Computed values

| Compound | Symmetry | System | Functional | Remark | Result |
|---|---|---|---|---|---|
| Rh-substituted Ta(110) (one host atom replaced in the top layer) | - | - | RPBE on rescaled rev-vdW-DF2 geometries | the same calculation in rev-vdW-DF2 missed its lab check on pure metals | reaction energy ΔE for host + Rh(s) → Rh-substituted host + Ta(s) -1.45 eV; segregation energy relative to the equivalent site 4.6 Å below the surface (negative if this site is favored) -0.13 eV |
| amorphous In-Ga-Zn oxide (In:Ga:Zn = 2:1:2) | - | Ga atom (bonded to 4 O; 3.54 Å from the defect) at an O vacancy (charge +2; the missing O was bonded to 2 In, 1 Ga and 1 Zn; nearest metals Ga at 1.6 Å, Zn at 1.9 Å, In at 2.5 Å, In at 2.7 Å and In at 3.3 Å) | r²SCAN | such values missed their lab check; a learned potential made the glass; includes a lasting rearrangement of the glass | quadrupole interaction constant C_Q of the ⁷¹Ga nucleus -22.5 MHz; EFG asymmetry parameter η 0.77 |
| hexagonal La2O3 | P-3m1 | complex formed by a substitutional F impurity at the O site and a missing O atom, charge -2, spin 3/2, on the O site with 6 La at a mean 2.73 Å and the O site with 4 La at a mean 2.39 Å, about Cs symmetry, nucleus: La with 6 O at 2.41 to 2.86 Å, 3.69 Å from the atom with the most spin | DD-PBE0 on HSE06 geometries | hardly checked against measurements for such a metal; the ground state is unsure; the orbital term is left out, and may be large; the isotropic part lacks core polarization | A_iso(¹³⁹La) -19.3 MHz; b(¹³⁹La) (A∥ = a_iso + 2b) 0.71 MHz |
| monoclinic O2Zr | P21/c | complex formed by a substitutional F impurity at the O site and a substitutional F impurity at the O site, charge +1, spin 1/2, on the O site with 3 Zr at a mean 2.09 Å and the O site with 3 Zr at a mean 2.09 Å, about C1 symmetry, nucleus: Zr with 7 O at 2.07 to 2.27 Å, 3.28 Å from the atom with the most spin | r²SCAN on HSE06 geometries | not checked against measurements | CQ(⁹¹Zr) -16.8 MHz |